DFT results

Task: estimate the HSE06 ΔSCF on r2SCAN+rVV10 geometries result for a surface Hf atom (bonded to 6 O, and to Cl of the adsorbate; 1.6 Å below the adsorbate-free surface's top heavy atom; one of 2 alike) beside the adsorbed product of the step O-H* + Si(nPr)Cl3 → O-Si(nPr)Cl2* + HCl on hydroxylated (-111) face of monoclinic-phase HfO2 bearing 2.3 terminal and 2.3 bridging OH groups per square nanometer (coverage = 0.76/nm2) (remark: its lab check passed, but had no case like this; its calibration, in a metal, may not carry over; the product may have lower forms; less sure for a transition metal in a compound).
Answer: Hf 4f7/2 binding energy (referenced to the vacuum level of the adsorbate-free surface, calibrated to one measured line) 21.55 eV